Crystal & System & Functional & sub-direct-gap refractive index n(233 nm) & Refractive-index anisotropy Δn at 233 nm (when below the direct energy gap) \\
\hline
6H hexagonal perovskite Ba$_{3}$O$_{9}$SrTa$_{2}$ & gap: G0W0, wavelength: 233, thickness: 500 & r2SCAN+rVV10 with independent particles and G0W0's gap, at 233 nm & 2.13 & 0.098 \\